According to HSE06 hybrid DFT, tetragonal Nb5Pd2 (#139) has a calculated band gap of 0.00 eV.
At the DFT-LDA level, neutral Ga on the Al site (next to 2 P and 2 Sb) in orthorhombic Ga3Al2P4Sb (#44) (relative to the pure elements, supercell of 50 atoms) (remark: doubtful: it includes the strain energy of another functional's geometry) shows a formation energy of 0.25 eV.
According to r2SCAN meta-GGA, Al substituting for Mg (site 1 of 2) in Mg2La (P63/mmc) (1 in 24) has a lattice constant a of 6.211 Å, a lattice constant c of 10.07 Å, a mean distance from the doped site to its 6 nearest neighbours of 3.073 Å and a change in volume per atom of -1.129 %.
According to HSE06 hybrid DFT, the (001) tetragonal MgAgBi surface (#129) (20.6 Å thick film) has a work function of 3.80 eV.
At the DFT (PBEsol) level, Ni7PdAu6Al2 (C2) shows a formation energy of -0.18 eV per atom.
According to optB88-vdW, an isolated sheet of trigonal Nb3SBr7 (#156) (2-layer) (remark: doubtful) has an ionization potential of 6.10 eV.
At the DFT-LDA level, rhombohedral WSTe (#160) shows a volume of 20.5 Å³ per atom.
At the DFT (PBEsol) level, a neutral Ga-on-Al antisite (site 1 of 2) in GaAlSb2 (C222) (24-atom cell, from the pure elements) shows a formation energy of 0.00 eV.
According to r2SCAN meta-GGA, Sn substituting for Fe in FeAl (Pm-3m) (1 in 16) (remark: doubtful) has a lattice constant a of 2.945 Å, a mean distance from the doped site to its 8 nearest neighbours of 2.732 Å and a change in volume per atom of 10.31 %.
According to rMS-RPBEl, a slab model of the (110) surface of TaMn (thickness t ≈ 13 Å) has a calculated band gap of 0.00 eV.
At the r2SCAN+D3(BJ) level, triclinic ordered BiI0.5Br2.5 (#1) shows a shear modulus (Hill average) of 5.52 GPa, a Young's modulus (Hill average) of 14.09 GPa, an energy of mixing from BiBr3 and BiI3 in the R-3 structure of 3.027 meV/atom and a Poisson's ratio (Hill average) of 0.277.
According to DFT (PBEsol), a slab model of the (11-20) surface of Ti2O3 (thickness t ≈ 8 Å) has a calculated band gap of 0.00 eV.
At the mBEEF level, the (010) surface of NbCo (Pnma) (7.9 Å film) shows a work function of 4.51 eV.
At the r2SCAN meta-GGA level, a slab model of the (101) surface of Nb2Cu (thickness of about 8 Å, with substitution of the outermost Cu by Li) shows a density of states within about 0.2 eV of the Fermi level of 0.904 states/eV per atom.
According to AM05, orthorhombic Ag2AlF5 (#71) has a calculated band gap of 1.68 eV.
At the r2SCAN+D3(BJ)-ATM level, an As-for-Ge substitution in tetragonal Sc2V2GeSi (#99) (substituted fraction x = 1/4) shows a substitution energy of -1.06 eV.
At the r2SCAN+rVV10 level, a neutral Ba vacancy (site 1 of 2) in trigonal Ba3ZrTi2O9 (#164) (relative to the pure elements, supercell of 30 atoms) (remark: doubtful: it includes the strain energy of another functional's geometry) shows a formation energy of 10.11 eV.
At the HSE06 hybrid DFT level, the (11-20) ilmenite-type ZnSiO3 surface (7.1 Å thick film) shows an ionization potential of 8.08 eV.
At the HSE06 hybrid DFT level, the (10-10) rhombohedral InSbTe2 surface (#166) (6.4 Å thick film) (remark: doubtful: it includes the strain energy of another functional's geometry) shows a surface energy of 0.18 J/m².
According to r2SCAN meta-GGA, a N-for-O substitution (4-fold site) in monoclinic Ag2In2GeO6 (#12) (substituted fraction x = 1/18) has a lattice constant a of 5.438 Å, a lattice constant b of 9.494 Å, a lattice constant c of 6.232 Å, a mean distance from the doped site to its 4 nearest neighbours of 2.066 Å and a change in volume per atom of -0.252 %.
At the r2SCAN meta-GGA level, the (001) tetragonal RhGa4 surface (#114) (13.0 Å thick film) shows a work function of 4.60 eV.
At the r2SCAN meta-GGA level, tetragonal Sc5RhAu4 (#123) shows a density of states within about 0.2 eV of the Fermi level of 0.635 states/eV per atom.
At the r2SCAN+rVV10 level, rhombohedral AlP3 (#166) shows a density of states within about 0.2 eV of the Fermi level of 0.039 states/eV per atom.
At the sX-LDA level, SnCSi8 (Cm) shows a calculated band gap of 0.00 eV.
At the DFT-LDA level, the (001) orthorhombic Ti3MoPt surface (#63) (4.4 Å thick film) shows a density of states within about 0.2 eV of the Fermi level of 1.102 states/eV per atom.
At the HSE06 hybrid DFT level, V substituting for Nb in B-Nb2O5 (C2/c) (1 in 8) shows a calculated widest gap near the Fermi level of 3.808 eV and a calculated gap between filled and empty levels of 3.808 eV. Measurements on undoped Nb2O5 (phase not stated) find a band gap of 3.4 eV (approximate).
At the PBEsol+D3 level, monoclinic Sn2Ge2AsO7 (#8) (well-separated dopants) (remark: doubtful: the moment doesn't fit the electron count, so bands are partly filled on this k-mesh) shows a net spin moment of the cell of 1.72 μB and a largest spin moment on one atom of 0.646 μB.
At the DFT (PBEsol) level, a vanadium-for-Nb substitution in tetragonal NbNi9Cu2 (#123) (substituted fraction x = 1/4) shows a density of states within about 0.4 eV of the Fermi level of 1.185 states/eV per atom, a spin polarisation near the Fermi level of -34.44 %, a net spin moment of the cell of 11.09 μB and a largest spin moment on one atom of 0.560 μB.
According to DFT (PBEsol), a Pt-for-Co substitution in tetragonal ZrTaCoSi2 (#119) (substituted fraction x = 1/5) has a lattice constant a of 3.796 Å, a lattice constant c of 10.92 Å, a mean distance from the doped site to its 8 nearest neighbours of 2.667 Å and a change in volume per atom of 1.378 %.
At the HSE06 hybrid DFT level, a neutral Ca vacancy in tetragonal Sr2CaAg2 (#127) (30-atom simulation cell) shows a density of states within about 0.4 eV of the Fermi level of 0.567 states/eV per atom.
According to DFT (PBEsol), a Ga-for-Ge substitution (site 1 of 7) in trigonal Sn5Ge7 (#156) (substituted fraction x = 1/21) (remark: doubtful) has a substitution energy of -0.02 eV.
According to HSE06 hybrid DFT, tetragonal MgCu4P2 (#136) has a density of states within about 0.4 eV of the Fermi level of 0.092 states/eV per atom.